Calculated properties

DFT (PBEsol) gives a neutral Au vacancy in Pd4AuAl [C2/m] (36-atom cell) a mean density of states in a window of roughly ±0.4 eV centred on EF of 0.638 states/eV per atom. PET-OMat-S (machine-learned potential) gives Sc3Ir2Cu [Cmmm, no. 65] a frequency of the lowest Γ-point optical mode (negative values denote imaginary frequencies) of 56.61 cm-1. DFT (r2SCAN) predicts that Te_Se in Zr5Pb3Se [P63/mcm, no. 193] (1 in 4) has a substitutional energy of 1.74 eV. r2SCAN+SOC predicts that the (100) surface of SrAuZn2Sn [I4mm, no. 107] (4.4 Å film) (remark: doubtful: it includes the strain energy of another functional's geometry) has a surface energy of 0.81 J/m². MACE-MPA-0 (machine-learned potential) predicts that TaNb3Mn2In2 [I4/mmm, no. 139] has a speed of sound (shear waves, polycrystal) of 1.832 km s⁻¹ and a θD from elastic constants of 238.1 K. EAM (force field) predicts that Fe4Ni5 [I4/mmm, no. 139] has a C44 of 219.1 GPa, a VRH Poisson's ratio of 0.285, a polycrystalline P-wave velocity of 7.120 km s⁻¹, a speed of sound (shear waves, polycrystal) of 3.906 km s⁻¹ and a θD from elastic constants of 592.4 K. HISS predicts that the (110) surface of Y3PdCu2 [P4/mmm, no. 123] (7.3 Å film) (remark: doubtful: it includes the strain energy of another functional's geometry) has a surface energy of 1.12 J/m². DFT (r2SCAN) predicts that Co_Pd in Mg5PdZn2 [Fmmm, no. 69] (1 in 8) (remark: doubtful) has a substitutional energy of 2.38 eV. hybrid DFT (HSE06) gives Lu2O2Se [P-3m1, no. 164] a calculated VBM–CBM gap of 3.08 eV. HSEsol gives a neutral C vacancy (site 1 of 2) in TiTaC [R3m] (24-atom cell) a mean density of states in a window of roughly ±0.4 eV centred on EF of 0.428 states/eV per atom. DFT (LDA) gives Ge_Li (site 2 of 2) in hexagonal LiO (1 in 16) a total spin moment per cell of 3 Bohr magnetons and a largest on-site spin moment of 0.288 Bohr magnetons. DFT (r2SCAN) predicts that V_Ga^{0} (site 3 of 4) in Ga7As2Sb5 [I-4m2, no. 119] (28-atom cell, from the pure elements) has an E_f of 2.92 eV. DFT (PBEsol) predicts that the (11-20) surface of Cd3ZnS3Te [P3m1, no. 156] (10.3 Å film) has a calculated VBM–CBM gap of 1.24 eV. HSE12s predicts that the (10-10) surface of PtPd2Au [R-3m, no. 166] (8.0 Å film) has a calculated VBM–CBM gap of 0.00 eV. DFT (r2SCAN) gives the (001) surface of NiWO4 [P21/c, no. 14] (10.0 Å film) an E_vac − E_VBM of 6.94 eV. DFT (LDA) predicts that Ti_Al (site 6 of 6) in Al6As5Sb [P3m1, no. 156] (1 in 24) has a total spin moment per cell of 1 Bohr magnetons and a largest on-site spin moment of 0.996 Bohr magnetons. SevenNet-0 (machine-learned potential) predicts that Zr_Hf (site 1 of 2) in Hf2CSe [R3m, no. 160] (1 in 14) has a substitutional energy of 0.00 eV. hybrid DFT (HSE06) gives V_S^{0} (next to 1 Hf and 2 Sn) in a sheet of HfSn2S3Se3 (27-atom cell, from the pure elements) (remark: doubtful: it includes the strain energy of another functional's geometry) an E_f of 2.07 eV. hybrid DFT (HSE06) predicts that Sb substituting for Si in SiO2 [P6322] (1 in 12) has a calculated largest spacing between adjacent energy levels near the Fermi level of 3.052 eV, a calculated electronic gap between occupied and empty levels of 1.806 eV, a total spin moment per cell of 1 Bohr magnetons and a largest on-site spin moment of 0.389 Bohr magnetons. Measurements on undoped SiO2 (phase not stated) find a band gap of 9.0 eV (300 K). HISS+SOC gives the (110) surface of NbNi [P4/mmm, no. 123] (9.6 Å film) a work function of 4.03 eV. DFT (r2SCAN) predicts that the (001) surface of monazite-type SrSeO4 (10.4 Å film) has a surface energy of 0.43 J/m². r2SCAN+SOC gives the (010) surface of Sc3SiSe2 [C2/c] (17.2 Å film) (remark: doubtful: it includes the strain energy of another functional's geometry) a surface energy of 1.55 J/m². vdW-DF-cx+U gives Mn substituting for Te in TeO3 [R-3c] (25% Mn) a total spin moment per cell of 1 Bohr magnetons and a largest on-site spin moment of 2.919 Bohr magnetons. WC gives the (010) surface of La6NSe3S2 [C2/m, no. 12] (6.1 Å film) (remark: doubtful: it includes the strain energy of another functional's geometry) a surface energy of 1.04 J/m².